aqueous-phase rupture of the Zr–O linkage in Zr(OH)3-OZr(OH)3, a cluster mimicking ZrO2, by HF2⁻ in the presence of NH4⁺, 3 further explicit waters, etchant at 1 mol/L, its parts already together, a path on which the metal first binds the new group by ωB97M-V/SMD//B3LYP-D4 (remark: this method missed its lab check; the change with temperature is unreliable; rough, as its top isn't a saddle; the metal has fewer neighbors than in many solids, so may react far more easily than its film; the metal may hold too few waters; ωB97M-V's barriers on metals are below measured ones; forms with a further bridge, which can be much lower, were left out) => Gibbs free energy barrier at 80 °C (largest rise from the reactants or any preceding minimum) 53.4 kJ/mol, base-10 logarithm of the per-bond Eyring rate in s⁻¹ at 80 °C and a pre-associated etchant concentration of 1 mol L⁻¹ 5.0
Si-N cleavage reaction in silicon nitride wet etching by aqueous HF2⁻ (model cluster Si(NH2)3-NHSi(OH)3), 3 further explicit waters, etchant at 1 mol/L, associative path by ωB97M-V/SMD//B3LYP-D4 (remark: this method missed its lab check; the change with temperature is unreliable; probably overstates the barrier, as another protonated group would leave first; ωB97M-V's Si-N barriers are far below those from measured etch rates) => Gibbs free energy barrier at 80 °C (largest rise from the reactants or any preceding minimum) 50.0 kJ/mol, log10 of the reaction rate per bond in 1/s from the Eyring equation at 80 °C with 1 M etchant 5.5
Ge-Ge bond oxidation by aqueous H2O2 in wet etching of germanium (modeled as a GeH2(GeH3)-GeH3 cluster), 3 further explicit waters, etchant at 1 mol/L, one-step oxidation by ωB97M-V/SMD//B3LYP-D4 (remark: this method missed its lab check; the change with temperature is unreliable; B3LYP-D4 and ωB97M-V disagree, so the saddle may be misplaced; probably too high, as this functional overestimates saddles with a long O-O bond; ωB97M-V's barriers for Ge and SiGe are far above those from measured etch rates) => Gibbs free energy barrier at 80 °C (largest rise from the reactants or any preceding minimum) 189.1 kJ/mol, log10 of the reaction rate per bond in 1/s from the Eyring equation at 80 °C with 1 M etchant -15.1
aqueous oxidation of the Si-Si bond of Si(SiH3)(PH2)(OH)-SiH3 (a cluster model of silicon with phosphorus) by HO2⁻, 3 further explicit waters, etchant at 1 mol/L, multistep oxidation by ωB97M-V/SMD//B3LYP-D4 (remark: this method missed its lab check; the change with temperature is unreliable) => Gibbs free energy barrier at 80 °C (largest rise from the reactants or any preceding minimum) 37.8 kJ/mol, log10 of the reaction rate per bond in 1/s from the Eyring equation at 80 °C with 1 M etchant 7.3
aqueous cleavage of the Si-N bond of Si(OH)3-NHSiH3 (a cluster model of silicon nitride) by water (helped by NH4⁺), 3 further explicit waters, etchant at 1 mol/L, associative path by ωB97M-V/SMD//B3LYP-D4 (remark: this method missed its lab check; the change with temperature is unreliable; ωB97M-V's Si-N barriers are far below those from measured etch rates) => Gibbs free energy barrier at 80 °C (largest rise from the reactants or any preceding minimum) 83.1 kJ/mol, log10 of the reaction rate per bond in 1/s from the Eyring equation at 80 °C with 1 M etchant 0.6
HBr attack on a GaCl2(H2O)-NH2 cluster representing GaN with Ga–N bond rupture in aqueous medium, 3 further explicit waters, etchant at 1 mol/L, its parts already together, a path on which the metal first binds the new group by ωB97M-V/SMD//B3LYP-D4 (remark: this method missed its lab check; the change with temperature is unreliable; the metal has fewer neighbors than in many solids, so may react far more easily than its film; the metal may hold too few waters; ωB97M-V's barriers on metals are below measured ones) => Gibbs free energy barrier at 80 °C (largest rise from the reactants or any preceding minimum) 52.1 kJ/mol, base-10 logarithm of the per-bond Eyring rate in s⁻¹ at 80 °C and a pre-associated etchant concentration of 1 mol L⁻¹ 5.2
HF-assisted hydrolysis of the Si–Si bond in the silicon cluster model SiH2(SiH3)-SiH3 in aqueous solution, 3 further explicit waters, etchant at 1 mol/L, direct path with no adduct by ωB97M-V/SMD//B3LYP-D4 (remark: this method missed its lab check; the change with temperature is unreliable) => Gibbs free energy barrier at 80 °C (largest rise from the reactants or any preceding minimum) 149.0 kJ/mol, log10 of the reaction rate per bond in 1/s from the Eyring equation at 80 °C with 1 M etchant -9.2
cleavage of the Si–O bond by aqueous HF2⁻ in the SiF3-OSi(OH)2F cluster model of SiO2, 3 further explicit waters, etchant at 1 mol/L, associative path by ωB97M-V/SMD//B3LYP-D4 (remark: this method missed its lab check; the change with temperature is unreliable) => Gibbs free energy barrier at 80 °C (largest rise from the reactants or any preceding minimum) 21.2 kJ/mol, log10 of the reaction rate per bond in 1/s from the Eyring equation at 80 °C with 1 M etchant 9.7